First-principles data

the gas-phase dissociative ionization e⁻ + SnMe3(SiH3) → SnMe2(SiH3)⁺ + CH3 + 2 e⁻ was studied in B2GP-PLYP-D3(BJ)//ωB97X-D3(BJ) (remark: not checked against measurements), where its minimum energy thermochemically required for the reaction at 0 K equals 9.22 eV.
Within DFT-HSE06, an unsaturated bond on a Si atom bonded to three O atoms, close to the interface of SiO<sub>2</sub> on Si<sub>0.75</sub>Ge<sub>0.25</sub>(110) strained to match Si (4.3 Å into the amorphous SiO2 from interface 2) (remark: one site in one model; this method missed its lab check) is found to have an energy of the +1/0 transition level relative to the valence-band edge of Si<sub>0.75</sub>Ge<sub>0.25</sub> of 0.57 eV.